Crystal	Space group	System	Method	Remark	Result
trigonal ordered WVS0.5Se3.5	P3m1	-	LAK	-	net magnetic moment μ 0.17 μB/atom
monoclinic ordered CrSe<sub>1.25</sub>S<sub>0.75</sub>	Cm	-	rVV10+U	-	electron band mass 1.27 mₑ
monoclinic Hf<sub>2</sub>SnS<sub>4</sub>Se<sub>2</sub>	Cm	-	r2SCAN+D3(BJ)	doubtful	electron band mass 0.67 mₑ
monoclinic ordered CdSiAs<sub>0.5</sub>Sb<sub>1.5</sub>	C2	-	HSE06	-	atomic volume 28.6 A^3/atom
Hf2NbRh6Zn3	Immm	-2.25% uniaxial strain along [010]	PBEsol	-	calculated bandgap energy 0.00 eV
Ni5Ge	Cmmm	-	LDA	-	DOS within ~0.2 eV of E<sub>F</sub> 1.400 states/eV per atom; maximum site-projected spin moment 0.000 μ_B
V2Ni2PtPd	Pmm2	-1.5% biaxial strain in the (100) plane	r2SCAN	-	longest Pd bond length in the first coordination shell 2.707 Å; strain along the (100) plane normal 1.538 %
TaCo2Ni	P4/mmm	-	r2SCAN-L	-	formation enthalpy -0.24 eV/atom